Task: estimate the rev-vdW-DF2 result for surface decomposition of SiHF* to SiH* + F* on the Si termination of Mo3Si(110) (remark: this method missed its lab check).
Answer: activation barrier from the adsorbed reactant 0.69 eV

Task: estimate the RPBE//rev-vdW-DF2 result for the surface reaction AlH(CH3)I_ads → Al(CH3)I_ads + H_ads on Al3Sc(111), Al/Sc termination.
Answer: activation barrier from the adsorbed reactant 0.02 eV and energy of the transition state relative to the gas-phase reactant -1.10 eV

Q: What does optB88-vdW//rev-vdW-DF2 give for the formation of BH* and hfac* from BHOC(CF3)(CHC(CF3)(O))* on the (111) facet of Ir (hfac: hexafluoroacetylacetonate) (remark: the same calculation in rev-vdW-DF2 missed its lab check)?
A: The activation barrier from the adsorbed reactant is 0.99 eV.

Task: estimate the RPBE//rev-vdW-DF2 result for the reaction O2* → 2 O* on Rh(211) precovered with 16.9 O per nm² (1.07 nm² cell) (remark: the surface itself rearranges; the layer rearranges into a higher form than its reference, and a lower one may exist; the layer has a lower arrangement that the search missed; may include a further rebuilding of the surface; the layer is metastable).
Answer: activation barrier from the adsorbed reactant 0.30 eV

Q: What does RPBE//rev-vdW-DF2 give for the reaction Mo(NH2)F5* → Mo(NH)F5* + H* on Mo/N-terminated β-Mo2N(001)?
A: The activation barrier from the adsorbed reactant is 1.28 eV.

Task: estimate the optB88-vdW//rev-vdW-DF2 result for the reaction AlCpI2* → AlCpI* + I* on Al-terminated Al3Ta(110) (remark: the same calculation in rev-vdW-DF2 missed its lab check; the top lies below the separated reactants or products).
Answer: activation barrier from the adsorbed reactant 0.22 eV and energy of the transition state relative to the gas-phase reactant -2.36 eV

Task: estimate the rev-vdW-DF2 result for the reaction SiCl3N(C(CH3)(NCH3))(CH3)* → SiCl2N(C(CH3)(NCH3))(CH3)* + Cl* on Ni-terminated δ-Ni2Si(100) (axes b < a < c) (remark: this method missed its lab check; a lower, chelated state may have been missed; DFT didn't follow the whole path).
Answer: activation barrier from the adsorbed reactant 0.31 eV

Q: What does optB88-vdW//rev-vdW-DF2 give for the elementary step NH2* + * → NH* + H* on tetragonal MoSi2(112) with Si termination (remark: the same calculation in rev-vdW-DF2 missed its lab check)?
A: The activation barrier from the adsorbed reactant is 1.73 eV.